DFT results

1. cyclo[CH2CHCHCHCH2CHCHCH]* + O* → cyclo[CCHCH2CHCHCHCH2CH]* + OH* on Rh(111): RPBE//rev-vdW-DF2 (remark: not checked against measurements) surface reaction energy ΔE, each adsorbate in its own cell 0.41 eV
2. Cl on O's site in amorphous In-Ga-Zn oxide (In:Ga:Zn = 1:1:2), at an O site originally bonded to Zn at 1.93 Å, Zn at 2.01 Å, In at 2.08 Å, Zn at 2.11 Å, Fermi level at the conduction band minimum, against ½Cl2 and ½O2: HISS (remark: a learned potential made the glass; not checked against measurements; one site in one model; the ion has left its site, so it's more like an interstitial near a neutral vacancy) defect formation energy E^f[X^q] for q = -1 1.79 eV
3. hydrogenated amorphous silicon carbonitride (SiCN:H) with 21% H (modelled as Si46N32C26H28), reaction Si-H + HF → Si-F + H2 of one molecule with one Si-H bond, at one 1.49 Å bond picked for a low transition state, with the attacked Si bonded to 1 H, 1 N and 2 C, and the leaving H to 1 Si: transition-state theory on r2SCAN+rVV10 (remark: not checked against measurements; the glass is a bond-switching model; other bonds change too; this glass's gap and easiest reactions may be those of defects; may be several orders of magnitude too high; the highest of 2 saddles; a higher saddle may lie on the way; no tunnelling or back reaction) intrinsic rate constant at 25 °C with the molecule in place at the bond (log10 of the value in s⁻¹) 1.6, common logarithm of the rate per bond in s⁻¹ at sorption equilibrium with 1 bar of gas at 25 °C 1.5
4. low quartz (silica), complex formed by Ge incorporated on the Si sublattice and C incorporated on the O sublattice, charge 0, spin 1, about C1 symmetry, nucleus: O with 2 Si at 1.61 to 1.62 Å, 2.78 Å from the atom with the most spin: HSE06 a_iso(¹⁷O) -2.04 MHz, b(¹⁷O) in A∥ = a + 2b -2.35 MHz, eQV_zz/h at the ¹⁷O nucleus -5.18 MHz, nuclear quadrupole coupling asymmetry η 0.27, Voronoi atomic spin population ρ 0.030 electrons, l = 0 projected spin population in the atom's PAW sphere 0.001 electrons